Computed values

- Zr2TiNi4Sb4 (I-42m): DFT-r2SCAN highest phonon frequency ω$_{max}$ 271 cm⁻¹, ω$_{LO}$,max at Γ 271 cm⁻¹, phonon band centre 179 cm⁻¹, Debye temperature θ$_{D}$ from the average phonon frequency 344 K, widest gap in the phonon density of states 0 cm⁻¹, vibrational energy at 0 K 33.3 meV per atom